| crystal | space group | functional | result |
|---|---|---|---|
| LaNi2Zn | R-3m, rhombohedral | PBE | bulk modulus 97 GPa |
| NbAuGe | Pnma | r2SCAN | formation enthalpy -0.13 eV per atom |
| Ni5SiO8 | P-31m, trigonal | r²SCAN+U | calculated electronic band gap 0.00 eV |
| NbB | P63/mmc, hexagonal | r2SCAN | formation enthalpy -0.65 eV per atom |